Compound & Space group & Case & Theory & Remark & Surface energy [J/m²] \\
\hline
chalcopyrite InAgTe$_{2}$ & - & (110) surface, slab thickness = 9.0 Å & PET-MAD-S 1.6 (machine-learned potential) & - & 0.29 \\
Pb$_{3}$STe$_{2}$ & I4/mmm & (100) surface, slab thickness = 11.1 Å & PW91 & doubtful: it includes the strain energy of another functional's geometry & 0.22 \\
tantalum vanadium oxide TaVO$_{5}$ & P2$_{1}$/m & (010) surface, slab thickness = 9.3 Å & r2SCAN & doubtful: it includes the strain energy of another functional's geometry & 0.77 \\
Co$_{2}$AsI & P$\bar{6}$m2 & (11$\bar{2}$0) surface, slab thickness = 5.4 Å & r2SCAN & doubtful: it includes the strain energy of another functional's geometry & 0.43 \\
MoGeSi & I4mm & (110) surface, 9.2 Å film & revPBE & doubtful: it includes the strain energy of another functional's geometry & 1.79 \\
GaAl4Sb5 & R3m & (11-20) surface, 8.7 Å film & PBEsol & - & 0.60 \\
NbPt2Al3 & Pmc21 & (110) surface, 7.4 Å film & r2SCAN & doubtful: it includes the strain energy of another functional's geometry & 1.51 \\
InZrCN & P4/mmm & (110) surface, 9.3 Å film & LDA & doubtful: it includes the strain energy of another functional's geometry & 1.15 \\
strontium barium hydride SrBaH$_{4}$ & P4/mmm & (101) surface, slab thickness = 10.6 Å & PBE & - & 0.25 \\
Co-Ag-Cu compound Co$_{2}$AgCu & P4mm & (110) surface, slab thickness = 3.8 Å & PBE & - & 1.56 \\
sodium tin phosphide NaSnP & P6$_{3}$mc & (11$\bar{2}$0) surface, slab thickness = 5.9 Å & r2SCAN & - & 0.58 \\
tungsten aluminum arsenide WAlAs & I4mm & (110) surface, slab thickness = 11.6 Å & optB88-vdW & doubtful: it includes the strain energy of another functional's geometry & 1.86 \\